{"compound": "Mg-doped polar orthorhombic ZrO2 (Pca2₁) with Mg on 3.12% of cation sites and charge-compensating vacancies on 1.56% of O sites", "system": "(111) film at +2% biaxial strain, one quasi-random Zr31MgO63 cell", "method": "r2SCAN+rVV10", "CN_eff(Mg)": 5.3, "average first-shell bond length of Mg [Å]": 2.117, "CN_eff(Zr)": 6.5, "average first-shell bond length of Zr [Å]": 2.150, "CN_eff(O)": 3.3, "average first-shell bond length of O [Å]": 2.150}
{"compound": "P21/c monoclinic phase of ZrO2 with Pb dopants at 3.12% of cation sites and charge-neutralizing O vacancies at 1.56% of sites", "system": "stress-free, one quasi-random Zr31PbO63 cell", "method": "DFT-LDA", "remark": "not checked against measurements", "ΔE relative to the polar Pca2_1 phase [meV per formula unit]": -25.8}